Task: estimate the DFT (PBE) result for PbSiGe2(100) surface [Pmn21] (8.4 Å film).
Answer: surface energy σ 0.65 J m-2